Computed values

r2SCAN run on BaZnGe (barium zinc germanide) (P6_3/mmc, no. 194) finished: formation energy = -0.60 eV per atom
r2SCAN+rVV10 run on Ca4PbO5 (calcium lead oxide) (P2_1/m, no. 11), spin-paired calculation finished: formation energy = -2.82 eV per atom